| Compound | Case | Functional | Remark | net Bader charge of the oxygen atom in the ground state [e] | net Bader charge of the core-ionized oxygen atom, core-hole charge included [e] |
|---|---|---|---|---|---|
| bare amorphous HfO2 substrate | surface O atom (bonded to 3 Hf, and to Hf of the adsorbate; 1.2 Å below the adsorbate-free surface's top heavy atom) beside reacted HfCl4 (split into Cl3Hf (on Hf and O) and Cl (on Hf)), coverage 0.84 × 10¹⁴ cm⁻² | r2SCAN on r2SCAN+rVV10 geometries | one small patch, and a learned potential made the glass; other products may be lower | -1.37 | -0.84 |